First-principles data

We ran DFT-r2SCAN on In2AlGaS4 in C2 (remark: doubtful: this method may have relaxed the cell to another structure than the given one) and found that its average volume per atom is 26.7 Å³ per atom.